First-principles data

PBEsol predicts that Cr3Pt3Au2 (space group Cmmm) (remark: not the ground state) has a Poisson's ratio (Hill average) of 0.319, a longitudinal speed of sound in a polycrystal of 4.100 km/s, a transverse speed of sound in a polycrystal of 2.115 km/s and an elastic Debye temperature of 286.1 K.
r2SCAN+D3(BJ) gives an isolated sheet of AsP (space group No. 10) (layer count 1) an ionization potential of 6.02 eV.
HSE06 gives the ZnRuBaP (100) surface (space group No. 129) (thickness t = 4.0 Å) a density of states within about 0.2 eV of the Fermi level of 0.752 states/eV per atom.
HSE06 predicts that GaZn2V (space group No. 123) has an elastic constant C33 of 229.1 GPa, an elastic constant C44 of 87.49 GPa, a Poisson's ratio (Hill average) of 0.238, a longitudinal speed of sound in a polycrystal of 5.615 km/s, a transverse speed of sound in a polycrystal of 3.294 km/s and an elastic Debye temperature of 452.2 K.
r2SCAN predicts that MoNbTa2B4 (space group No. 38) has a lattice constant a of 6.285 Å, a lattice constant b of 3.257 Å and a lattice constant c of 8.636 Å.
BLYP gives the NiLaAs2 (100) surface (space group No. 129) (thickness t = 4.0 Å) a work function of 3.73 eV.
optB88-vdW gives the PdRh (11-20) surface (space group No. 156) (thickness t = 8.1 Å) (remark: doubtful: it includes the strain energy of another functional's geometry) a surface energy of 2.16 J/m².
MACE-MPA-0 (machine-learned potential) gives PtV3Zr2 (space group No. 194) a volume of 17.0 Å³ per atom.
r2SCAN+rVV10 gives a neutral germanium interstitial in SnGeSi6 (space group No. 156) (relative to the pure elements, supercell of 32 atoms) a defect formation energy of 3.63 eV.
HSE06 gives a silicon substitutional on arsenic (next to 4 Al) in Al2GaAs3 (space group No. 186) (sublattice concentration 1/24) (remark: doubtful: a missing or small moment may come from starting with too little spin, or none) a net spin moment of the cell of 0.000 μB and a largest spin moment on one atom of 0.000 μB.
PBEsol predicts that KHgS (space group C2/m) has an elastic Debye temperature of 153.9 K.
HSE06 gives a cadmium substitutional on zinc (site 1 of 2) in Zn4MgO5 (space group No. 71) (sublattice concentration 1/20) (remark: doubtful: it includes the strain energy of another functional's geometry) a substitution energy of 1.38 eV.
HSE06 predicts that Ta substituting for Hf (14-fold site) in Hf6CoP2 (space group P31m) (1 in 18) has a density of states within about 0.4 eV of the Fermi level of 0.438 states/eV per atom.
r2SCAN gives a tellurium substitutional on sulfur (6-fold site) in ZnSc3Ca3S8 (space group No. 166) (sublattice concentration 1/16) a density of states within about 0.4 eV of the Fermi level of 0.230 states/eV per atom.
r2SCAN+D3(BJ)+SOC predicts that PtNbS2Se2 (space group No. 6) has a density of states within about 0.2 eV of the Fermi level of 0.507 states/eV per atom.
As measured, bulk Rh2Mo (ε, hexagonal, P63/mmc) has a band gap of 0 eV (a metal, no gap). BEEF-vdW predicts that the Rh2Mo (001) surface (space group No. 62) (thickness t = 16.4 Å) has a calculated band gap of 0.00 eV.